Simulation summary

Calculations on L12 LaSn₃ ([001] axis strained uniaxially by +2.25%) with PBEsol yield a lowest optical phonon at the zone centre (negative if imaginary) of 53.79 cm⁻¹.